Computed values

I1 Te1 V1 [P2₁/m], 2D sheet, 2 monolayers by LDA => electron affinity 4.61 eV
Nb₂Rh₃Zn intermetallic [P4/mmm], neutral point defect V(Nb), 24-atom supercell, referenced to the pure elements by PET-OMAD-S (machine-learned potential) => formation energy 2.16 eV
F1 H4 K5 [Immm], (100) surface plane, film thickness 7.8 Å by HISS => ionization potential 4.41 eV
O8 S1 Se1 Te2 [Cm] by DSH => calculated band gap 5.04 eV
barium strontium iridium oxide BaSrIr₂O₆ [P3m1] by LDA => density of states within about 0.4 eV of the Fermi level 0.447 states/eV per atom
Ru7IrSi8 [Fmmm] by r2SCAN+SOC (remark: doubtful) => density of states within about 0.4 eV of the Fermi level 0.345 states/eV per atom
S3 Se5 Ta1 W3 [Pm], neutral point defect V(S) (site 1 of 3), calculated in a cell of 24 atoms by r2SCAN+D3(BJ) => density of states within about 0.4 eV of the Fermi level 0.179 states/eV per atom
Al1 As4 Ga6 P3 [Cm], neutral point defect V(As) (site 1 of 4), 42-atom supercell, referenced to the pure elements by r2SCAN => formation energy 3.55 eV
potassium lithium magnesium oxide KLiMgO₂ [C2/m], point defect Cd(Li), substituted fraction x = 1/6 by r2SCAN => lattice constant a 11.27 Å, lattice constant b 3.377 Å, lattice constant c 8.422 Å, mean distance from the doped site to its 6 nearest neighbours 2.399 Å, change in volume per atom 6.863 %
silver selenide Ag₅Se [P-62m], neutral point defect V(Ag) (next to 10 Ag and 2 Se), 36-atom simulation cell, Ag-rich chemical potentials by HSE06 (remark: doubtful: it includes the strain energy of another functional's geometry) => formation energy 0.38 eV
sodium silver chloride NaAg₂Cl₃ [I4/mmm], (100) surface plane, film thickness 3.9 Å by HISS => electron affinity 3.00 eV
Pt2 S2 Se1 Te1 [P2/m] by r2SCAN => density of states within about 0.4 eV of the Fermi level 0.187 states/eV per atom